Simulation summary

| Crystal | System | Theory | Remark | H_rel (298 K, separated reactants as zero) [kJ/mol] |
|---|---|---|---|---|
| MoF₅···(CH₃)₂NNH₂ reactant complex on the gas-phase protonolysis pathway to Mo(CH₃N(CH₃)NH)F₄ + HF | spin-1/2 state | ωB97M-V//ωB97X-D3(BJ) | not checked against measurements | -149.5 |
| intermediate in the insertion channel leading to Ru(SiCl₃)Cl(CO)₃ in the gas-phase RuCl₂(CO)₃ + SiCl₂ reaction | singlet state, old and new bonds both present | ωB97M-V//ωB97X-D3(BJ) | not checked against measurements | -237.6 |
| the reactant complex of the gas-phase protolysis ZrF4 + HN(CH3)2 → Zr(N(CH3)2)F3 + HF | singlet | PBE0-D3(BJ)//ωB97X-D3(BJ) | not checked against measurements | -105.0 |
| pre-abstraction complex for Ti(CH₃)Cl₃ + OH → Ti(CH₂)Cl₃ + H₂O (gas phase) | spin-1/2 state | ωB97M-V//ωB97X-D3(BJ) | not checked against measurements | -87.8 |
| product complex (PC) for the ligand exchange Ti(CH₃)Cl₃(g) + AlI₃(g) → Ti(CH₃)Cl₂I(g) + AlClI₂(g) | spin multiplicity 1 | r²SCAN-D4//ωB97X-D3(BJ) | not checked against measurements | -56.8 |
| reactant complex of the gas-phase abstraction MoH2(EtCp)2 + CH3 → MoH2(cyclo[C(CH2CH2)CHCHCHCH])(EtCp) + CH4 | spin-1/2 state | ωB97M-V//ωB97X-D3(BJ) | not checked against measurements | -1.5 |
| reactant complex of the gas-phase abstraction Rh(EtCp)(chd) + Br → Rh(cyclo[CH2CHCHCHCHCH])(EtCp) + HBr | doublet; chd: 1,3-cyclohexadiene | PW6B95-D3(BJ)//ωB97X-D3(BJ) | not checked against measurements | -133.6 |
| AlH(CH₃)₂···CH₃CH₂OH precursor complex on the gas-phase protolysis pathway to Al(CH₃CH₂O)(CH₃)₂ + H₂ | spin multiplicity 1 | r²SCAN-D4//ωB97X-D3(BJ) | not checked against measurements | -88.5 |
| reactant complex of the gas-phase abstraction Co(Me-amd)2 + CH3 → Co(CH3NC(CH3)NCH2)(Me-amd) + CH4 | triplet; Me-amd: N,N'-dimethylacetamidinate | PW6B95-D3(BJ)//ωB97X-D3(BJ) | not checked against measurements | -72.8 |
| complex between the products Hf(CH₃O)₃(HCHO) and OH of the gas-phase Hf(CH₃O)₄ + O abstraction reaction | S = 1 | r²SCAN-D4//ωB97X-D3(BJ) | not checked against measurements | -146.5 |
| product complex (PC) for the ligand exchange GaH₂(C₂H₅)(g) + AlH₃(g) → GaH₃(g) + AlH₂(C₂H₅)(g) | spin multiplicity 1 | ωB97M-V//ωB97X-D3(BJ) | not checked against measurements | -132.5 |
| entrance-channel complex of the gas-phase WOF₄ + Al(C₂H₅)₃ → WO(C₂H₅)F₃ + Al(C₂H₅)₂F exchange reaction | spin multiplicity 1 | ωB97M-V//ωB97X-D3(BJ) | not checked against measurements | -41.6 |